Computed values

When the reaction MoO2Br2(g) + 4 BH3(g) → Mo(s) + 2 BH2Br(g) + 2 BH2OH(g) + H2(g) is calculated with rev-vdW-DF2 (remark: this method missed its lab check, putting depositions too far uphill), the electronic contribution to the reaction energy is -3.95 eV, the free energy of reaction, ΔGr, at 200 °C and a partial pressure of 1 bar for each gas is -3.70 eV, the free energy of reaction, ΔGr, at 300 °C and a partial pressure of 1 bar for each gas is -3.70 eV and the free energy of reaction, ΔGr, at 400 °C and a partial pressure of 1 bar for each gas is -3.69 eV.